Crystal, Symmetry, Case, Method, Result
zinc-blende ZnS, -, cobalt dopant on a zinc site (Co_Zn), r2SCAN, Bader charge of the Co atom in charge state 0 0.97 e; Bader charge of the Co atom in charge state -1 0.65 e
Ga3AlP4, P-43m, "cobalt at an interstitial site (Co_i), chemically ordered alloy", r2SCAN, Bader charge of the Co atom in charge state +1 0.40 e; Bader charge of the Co atom in charge state 0 0.17 e; Bader charge of the Co atom in charge state -1 -0.08 e
HZO (HfZrO4), P2_1, "cobalt at an interstitial site (Co_i), chemically ordered alloy", r2SCAN, Bader charge of the Co atom in charge state +3 1.35 e; Bader charge of the Co atom in charge state +1 0.81 e; Bader charge of the Co atom in charge state 0 0.47 e; Bader charge of the Co atom in charge state -1 0.12 e; Bader charge of the Co atom in charge state -3 -0.39 e